Simulation summary

compound; space group; system; method; remark; surface energy [J/m²]
Mn4Ir3Al4; P4/mmm; (101)-oriented surface; DFT (r2SCAN); -; 1.8
Mn3IrB; Pm-3m; (110)-oriented surface; DFT (r2SCAN); perhaps lowered by a distortion; 1.1
Fe6Si2B; P-62m; (21-31)-oriented surface; DFT (r2SCAN); -; 2.4
B1 MgSe; -; (100)-oriented surface; DFT (r2SCAN); -; 0.4
VSn2; Fddd; (011)-oriented surface; DFT (PBEsol); -; 1.1
NbV2In; Fm-3m; (100)-oriented surface; DFT (PBEsol); -; 2.3
ZrTiVMn3; P63mc; (11-20)-oriented surface, no spin; DFT (PBEsol); -; 2.9
Ta4CoN2; Cmcm; (130)-oriented surface; DFT (r2SCAN); -; 2.1
ScZrF7; Cmcm; (010)-oriented surface; r2SCAN+rVV10; -; 0.4
barite-type PbCrO4; -; (011)-oriented surface, no spin; r2SCAN+rVV10; -; 0.4
ZnMnGeO4; Pnma; (121)-oriented surface; r2SCAN+U+rVV10; perhaps lowered by a distortion; 1.2
ScZrTa4C4; R-3m; (10-17)-oriented surface; DFT (r2SCAN); -; 2.6
AgSbTe; P21/c; (100)-oriented surface; r2SCAN+rVV10; -; 0.3
AlW3N5; Pmn21; (010)-oriented surface; DFT (r2SCAN); -; 2.0
CoFe3N4; P-43m; (110)-oriented surface; DFT (r2SCAN); -; 1.6
Sc2NiCu; P21/m; (100)-oriented surface, no spin; DFT (r2SCAN); -; 1.5